a-InGaO (In:Ga = 1:5), O atom (bonded to 1 In and 2 Ga; 2.95 Å from the defect) at interstitial H (charge -1; as H on metal; nearest metals In at 1.7 Å, Ga at 2.3 Å, Ga at 2.7 Å, Ga at 2.9 Å and Ga at 3.0 Å) by LAK on r2SCAN geometries (remark: such values missed their lab check; a learned potential made the glass; usually not the lowest form at this charge; includes a lasting rearrangement of the glass; the sign means little, as η is near 1) => ¹⁷O NMR quadrupolar coupling parameter C_Q 5.55 MHz
wurtzite Zn0.67Mg0.33O with Ca on 16.7% of the cation sites, stress-free, one quasi-random Zn24Mg16Ca8O48 cell, single domain by r2SCAN+rVV10 (remark: not checked against measurements) => piezoelectric coefficient e33 1.83 C/m², piezoelectric coefficient e31 -0.64 C/m², piezoelectric coefficient e15 -0.43 C/m², thin-film piezoelectric stress constant e31,f (clamped) -2.06 C/m²
the transition state of the gas-phase ligand exchange SiH3Br + AlH3 → SiH4 + AlH2Br, singlet path by ωB97X-D3(BJ) => incipient Al–Br bond distance 2.41 angstrom, Mayer's bond order for the nascent aluminum-bromine bond 0.66
α-Al2O3 (R-3c), Ge on Al's site next to Zr on Al's site, charge +1, spin 1/2, about C3 symmetry, nucleus: Al with 6 O at 1.82 to 2.06 Å, 2.92 Å from the atom with the most spin, mean of 3 alike by PBEsol on HSE06 geometries (remark: this charge is never the stable one; the isotropic part lacks core polarization) => isotropic ²⁷Al HFCC -3.99 MHz, ²⁷Al anisotropic hyperfine constant b (A∥ = a + 2b) 0.46 MHz
anatase TiO2 (I41/amd) doped with W on 6.25% of the Ti sites (1.8×10²¹ cm⁻³), neutral dopants on a regular lattice, r2SCAN cell of the dopant-free crystal, SOC off by DFT (r2SCAN) (remark: the same calculation in HSE06 missed its lab check) => computed bandgap shift upon doping, measured between the host-like band edges 0.045 eV
a-InZnO (In:Zn = 2:1), O atom (bonded to 4 In at 2.12 to 2.34 Å), pristine, quenched model 6 by HSE06 on r2SCAN geometries (remark: such values missed their lab check; a learned potential made the glass) => ¹⁷O NMR quadrupolar coupling parameter C_Q -2.32 MHz
diamond(111), with one H on each top C atom, after adsorbing 1.1 HCl per nm², 0.88 nm² surface cell by r2SCAN+rVV10 (remark: a rebuilt layer, which a real surface needn't reach) => ⟨q_Bader⟩, added Cl, CN_C = 1 -0.35 e, mean Cl-C bond length for added chlorine bonded to 1 C 1.883 angstrom
hexagonal La2O3 (P-3m1), Si on La's site, charge 0, spin 1/2, about Cs symmetry, nucleus: La with 7 O at 2.39 to 2.85 Å, with the most spin, mean of 2 alike by hybrid DFT (HSE06) (remark: this charge is never the stable one; probably depends on the cell's size) => Voronoi spin population of the atom 0.127 electrons, s-projected spin magnetization within the atom's PAW sphere 0.001 electrons, p-projected spin magnetization within the atom's PAW sphere 0.006 electrons, d-projected spin magnetization within the atom's PAW sphere 0.048 electrons, f-orbital spin population in the atom's PAW sphere 0.011 electrons
vanadium(IV) carbide (#225), O_i diffusion, in its equilibrium configuration O kicks out a host C atom and occupies its site by r2SCAN+rVV10 + harmonic transition-state theory on rescaled r2SCAN geometries and vibrations (remark: not checked against measurements; run without spin, though r2SCAN would give the crystal moments; a lower path may have been missed; most of the impurity would be trapped at vacancies, so a measured diffusivity would be lower) => log₁₀ D (D in m²/s) at 100 °C -60.3, log₁₀ D (D in m²/s) at 400 °C -36.7, log₁₀ D (D in m²/s) at 800 °C -25.7, activation energy for diffusion from the Arrhenius slope at 400 °C 3.92 eV, log10 of the diffusion pre-exponential factor D0 (m²/s) at 400 °C -7.4
(10-10)-oriented β-Si3N4 with 4.5 NH2 and 4.5 NH surface species per nm², band of the symmetric C-H stretch of CH3 bonded to N (the higher in wavenumber of 2 such; 3 modes per cell) at the reacting site after the step N-H* + Hf(NMe2)4 → N-Hf(NMe2)3* + HNMe2, cell area 1.3 nm² by DFT (PBEsol) (remark: the product may have lower forms) => ⟨d⟩ of the stretching bonds 1.113 angstrom
H-covered Ge(110) with one adatom bound to each topmost Ge, etch step (*Ge)(*GeH)2GeBr + HBr(g) → (*GeH)2GeBr2 + *GeH (HBr breaking the Ge-Ge back bond), 1.36 nm² surface cell by r2SCAN+rVV10 => interatomic distance between the newly bonded Ge and Br atoms in the product 2.34 angstrom, interatomic distance between the newly bonded Ge and H atoms in the product 1.54 angstrom
wurtzite GaN (P63mc), Cd on Ga's site next to Mg on Ga's site, charge 0, spin 1, about Cs symmetry, nucleus: Mg with 4 N at 2.02 to 2.06 Å, part of the defect, 2.06 Å from the atom with the most spin by hybrid DFT (HSE06) => CQ(²⁵Mg) 7.44 MHz, ηQ 0.23, Voronoi spin population of the atom 0.001 electrons, s-projected spin magnetization within the atom's PAW sphere -0.002 electrons, d-projected spin magnetization within the atom's PAW sphere 0.002 electrons
silicon carbodiimide nitride (#41), copper in an interstitial position by hybrid DFT (HSE06) (remark: a lower state may be missing; the carriers may be the host's own; a charge may not be stable; a further charge may be stable; this method missed its lab check) => minimum stable charge state -3 e
Ge-doped AlN (P63mc, 1.39% of Al sites substituted, 6.7×10²⁰ cm⁻³), neutral dopants on a regular lattice, r2SCAN cell of the dopant-free crystal, SOC off by LAK on r2SCAN geometries (remark: not checked against measurements) => mean energy of the majority-spin Ge p level in the conduction band (above the valence band edge) 6.03 eV, bottom of the majority-spin Ge p level in the conduction band (above the valence band edge) 5.89 eV, top of the majority-spin Ge p level in the conduction band (above the valence band edge) 6.09 eV, filling of the majority-spin Ge p level in the conduction band 0.0 %, share on Ge of the majority-spin Ge p level in the conduction band 31 %
adsorbed SiHCl3 on the Ni-terminated δ-phase Ni2Si(100) slab (lattice parameters b < a < c) with a preadsorbed Cl coverage of 5.7 nm⁻², surface cell area 1.05 nm² by RPBE//rev-vdW-DF2 (remark: the same calculation in rev-vdW-DF2 missed its lab check on clean surfaces) => adsorption energy E_ads (negative = bound) 0.47 eV
a-InGaO (In:Ga = 2:1), O atom (of a hydroxyl; neighbours In at 2.10 Å (which has 6 O), In at 2.12 Å (6 O); H at 0.982 Å; 0.98 Å from the defect) at interstitial H (charge +1; as a hydroxyl; nearest metals In at 2.5 Å, In at 2.5 Å, In at 2.6 Å, In at 2.9 Å and Ga at 3.0 Å), 1 eV broadening, energies calibrated against the measured ZnO peak by r2SCAN with half a core hole (remark: such values missed their lab check; a learned potential made the glass) => O K-edge XANES onset energy at σ = 0.25 Mb 533.07 eV, O K-edge XAS centroid (528–548 eV) 540.10 eV, position of the 1st of 4 absorption peaks at the O K edge 534.5 eV, O K-edge XAS peak position (peak 2 of 4) 539.3 eV, O K-edge XANES peak position (peak 3 of 4) 541.7 eV, oxygen K-edge absorption peak energy (4th of 4 peaks) 546.2 eV
glassy La2Si2O7, reaction Si-O + HF → Si-F + H-O of one molecule with one Si-O bond, attack at the Si of one SiO4 unit, 1.66 Å bond taken as typical, leaving O shared by 2 Si with a bridging angle of 118° by r2SCAN+rVV10 (remark: a learned potential made the glass; other bonds change too) => zero-point contribution to the precursor-state energy (referenced to the gas-phase molecule and pristine glass) 0.08 eV
Ta2AlC (#194), vacancy-mediated migration of tin, Al-site substitutional–vacancy pair, vacancy also on the Al site by optB86b-vdW on r2SCAN geometries (remark: the same calculation in r2SCAN missed its lab check; diffusion in real samples may be far faster) => Q with thermal equilibrium vacancies (relative to bulk Al) 3.28 eV
clean Ir(111), C atom (bonded to 2 H, N and C; C-N 1.46 Å, C-C 1.52 Å) of intact adsorbed Zr(NEtMe)4, coverage = 0.63/nm2 by RPBE ΔSCF on r2SCAN+rVV10 geometries (remark: not checked against measurements) => core-level C 1s binding-energy shift (relative to C bonded to 2 H, N and C in gaseous Zr(NEtMe)4, after adding the adsorbate-free surface's work function) -0.59 eV
B_Si substitutional defect near the nitrided SiO2/4H-SiC(11-20) interface, depth 1.9 Å in 4H-SiC, interface 1 by hybrid DFT (HSE06) (remark: one site in one model; this method missed its lab check) => thermodynamic charge-state transition energy (+1/0) measured from the valence band top of 4H-SiC 0.20 eV, thermodynamic charge-state transition energy (0/-1) measured from the valence band top of 4H-SiC 0.67 eV
reaction Al(N(CH3)2)(Me-amd)* → Al(N(CH3)2)* + Me-amd* on Al/Cu-terminated θ-CuAl2(101), Me-amd: N,N'-dimethylacetamidinate by optB88-vdW//rev-vdW-DF2 (remark: the same calculation in rev-vdW-DF2 missed its lab check; the saddle has no imaginary mode on a rigid slab) => intrinsic activation energy of the surface step, from the adsorbed reactant 1.03 eV
alpha-quartz silicon(IV) oxide (#154), defect pair of lithium in an interstitial position and a sulfur-for-oxygen substitution, net magnetization 1 μB (q = 0), 0 μB (q = -1) by DD-r2SCAN (remark: one charge is never the lowest (negative U); such values missed their lab check) => vertical transition energy for radiative electron capture, initial charge state 0 1.23 eV, Franck-Condon photoionization energy for electron release from charge -1 5.44 eV, Eem for hole capture at q = -1 (vertical, if radiative) 5.14 eV, vertical absorption energy for exciting a valence band electron to the defect at charge 0 9.35 eV
the reactant complex of the gas-phase abstraction Al(N(CH3)2)3 + Br → Al(CH3NCH2)(N(CH3)2)2 + HBr, doublet by ωB97X-D3(BJ) => scissile C–H bond distance 1.10 angstrom, Mayer bond order of the reaction's scissile C–H bond 0.94, r_Br–H (bond formed during the reaction) 2.94 angstrom, Mayer bond order of the Br–H bond formed in the reaction 0.00
aluminium nitride (#186), calcium on the aluminum sublattice at a threading edge dislocation with b = 1/3⟨11-20⟩, Burgers vector 1/3⟨11-20⟩, line along [0001], glide plane (1-100), core structure: 4 ring, one defect per 10.0 Å of line by dielectric-dependent r2SCAN hybrid on r2SCAN geometries (remark: the same calculation in r2SCAN missed its lab check in Si; the clean core has a lower form, which was corrected for) => defect–dislocation binding energy for q = -1, positive for attraction 3.94 eV
clean MgO(100) slab, C atom (in a molecule with no bond to the surface; bonded to 3 H and N; one of 6 alike) of intact adsorbed HfCp(NMe2)3, coverage = 0.71/nm2 by r2SCAN+rVV10 => smallest bond length d(C–H) 1.09 angstrom, longest C–H bond 1.10 angstrom, r(C-N) 1.46 angstrom, height along the surface normal, measured from the adsorbate-free slab's topmost heavy atom 2.9 angstrom
atomic O adsorbed on Ru(10-15) precovered with 1.2 dmbd per nm², 1.69 nm² cell, dmbd: 2,3-dimethylbutadiene by rev-vdW-DF2 => q_Bader(ads) -0.84 e, ΔWF on adsorption 0.11 eV, highest harmonic wavenumber of the adsorbate 549 cm^-1
4H-SiC (P63mc), Ti on Si's site next to interstitial F, in its lowest form at each charge by DFT (r2SCAN) (remark: not checked against measurements) => lowest principal value of the elastic dipole tensor for q = -1, EF = E_VBM (positive = expansive) 18.2 eV, second-largest principal value of the elastic dipole tensor Pij at q = -1 with the Fermi level at the valence band edge (positive sign for expansion) 19.5 eV, largest elastic dipole eigenvalue at charge -1, Fermi energy at the valence-band maximum (positive if the lattice expands) 22.5 eV
the reaction Al(N(CH3)2)Cl* → Al(N(CH3)2)* + Cl* on Al/Ru-terminated RuAl(110) by optB88-vdW//rev-vdW-DF2 (remark: this method puts whole depositions too far uphill) => reaction energy at infinite separation of the adsorbed species 0.31 eV
gaseous CoCp(NCMe)⁺, quartet, rearranged, cation of: (acetonitrile)(cyclopentadienyl)cobalt by B2GP-PLYP-D3(BJ)//ωB97X-D3(BJ) (remark: the doublet is spin-contaminated, so the true gap may differ much) => electronic energy of the S = 1/2 state relative to the S = 3/2 state 0.62 eV
V_O+H near the interface of the HfO2/SiO2/Si(001) stack (model 2), 0.8 Å into the amorphous SiO2 from interface 1, the upper (001) face of silicon against SiO2 by hybrid DFT (HSE06) (remark: one site in one model; not checked against measurements) => passivation energy relative to H2 molecules (negative if exothermic) with the Fermi level at Si midgap 1.13 eV
polar orthorhombic (Pca21) Hf0.5Zr0.5O2 with Se on 1.56% of the anion sites, stress-free, one quasi-random Hf16Zr16O63Se cell, uniform polarization reversal with oxygen crossing the cation planes, through Pbcm by DFT (PBEsol) (remark: the same calculation in r2SCAN+rVV10 missed its lab check; real films switch at far lower fields) => ideal coercive field from the steepest point of the switching energy profile, forward 14.0 MV/cm, intrinsic coercive field from the maximum slope of the switching path, backward 14.6 MV/cm
the second intermediate in the aqueous cleavage of the Si-Ge bond of SiH(GeH3)2-GeH3 (a cluster model of SiGe) by F⁻ with NH4⁺, 3 further explicit waters, etchant at 1 mol/L, its parts already together, associative path; at this point: with the bond broken and a new group on the center by ωB97M-V/SMD//B3LYP-D4 => Wiberg bond index of the Si–Ge bond to the leaving group 0.08, IAO net charge q(Si) of the central atom 0.71 e, intrinsic atomic orbital (IAO) charge of the departing germanium -0.32 e, Si-F WBO (newly formed bond) 0.51